According to r2SCAN on r2SCAN+rVV10 geometries, a free-standing (100) film of 6 cation layers cut from polar orthorhombic (Pca21) ZrO2 (polar axis c, 1×2 cell, bare, doped with 2 Ga for Zr and 1 O vacancy per 51 Å² cell, dopants in the second cation layer) (remark: the same calculation in r2SCAN+rVV10 missed its lab check; includes the doped film's leaving its phase; the doped film is only metastable with the dopants in the middle) has a segregation energy of Ga from the film's middle, negative if favorable of -0.636 eV per Ga.
According to one-shot HSE06 on r2SCAN+rVV10 orbitals and geometries, a slab model of the orthorhombic Pca21 Hf₀.₅Zr₀.₅O₂ (001) surface (free-standing, 6 cation layers) (P along c, Hf and Zr in alternate planes, 1×2 periodicity, 2 OH⁻ on the positive polar surface and 2 H⁺ on the negative polar surface, doping 2 Ga_Hf and 1 V_O per 53 Å², dopant sites in the top cation layer of the positive polar surface) (remark: the same calculation in r2SCAN+rVV10 missed its lab check; the doped film is only metastable with the dopants in the middle; includes a lasting rearrangement of the host with the dopants in the middle; includes a rearrangement of a face with the dopants in the middle) has a segregation energy of Ga from the film's middle, negative if favorable of -0.534 eV per Ga.